DFT results

Formula & Symmetry & System & Functional & Remark & Substitution energy [eV] \\
\hline
BiSbSe$_{2}$Te & Cm, monoclinic & chlorine on the selenium site (site 1 of 4), 1 of 12 replaced & PET-OMat-S+D3(BJ) (machine-learned potential) & - & -0.74 \\
Zr$_{2}$HfS$_{2}$Se$_{2}$Te$_{2}$ & C2, monoclinic & tantalum on the zirconium site (site 1 of 2), 1 of 6 replaced & PET-OMAD-S (machine-learned potential) & doubtful: it includes the strain energy of another functional's geometry & 1.80 \\